Computed values

- HfThSi2O8 (space group I-4m2): DFT-PBEsol ΔHf -3.27 eV/atom
- HfGeSi4N8 (space group Pm): DFT (LDA) (remark: doubtful: it includes the strain energy of another functional's geometry) ΔHf -1.18 eV/atom